At the r2SCAN level, GaCaSrGeN (space group P21/m, no. 11) (at 600 kelvin) shows a cubic forces at classical thermal displacements percent of harmonic of 26, a four phonon percent of heat carrying phonons scattering of 12 and a tunnelling percent of conductivity of 10.

According to r²SCAN+U, olivine NiMgSiO4 (at 300 kelvin) has a cubic forces at classical thermal displacements percent of harmonic of 14, a four phonon percent of heat carrying phonons scattering of 4 and a tunnelling percent of conductivity of 4.

At the r2SCAN level, VCr3AlS8 (space group R3m, no. 160) (at 600 kelvin) shows a cubic forces at classical thermal displacements percent of harmonic of 25, a four phonon percent of heat carrying phonons scattering of 6 and a tunnelling percent of conductivity of 6.

At the r²SCAN+U level, V(SeO3)2 (space group P21/c) (at 300 K) shows a cubic forces at classical thermal displacements percent of harmonic of 15, a four phonon percent of heat carrying phonons scattering of 12 and a tunnelling percent of conductivity of 8.